1. Fe6WV in P-6m2, hexagonal: r2SCAN meta-GGA net magnetic moment 1.36 μB/atom
2. Ti2TaMn3Ge3 in Amm2: DFT (PBEsol) (remark: the magnetic order is undecided) net magnetic moment 0.01 μB/atom
3. Al2ZnB2ON4 in P2_1, monoclinic: r2SCAN meta-GGA energy above competing phases 35 meV/atom
4. CuIrTh in Pnma, orthorhombic, (101) facet: r2SCAN meta-GGA surface energy 1.44 J/m2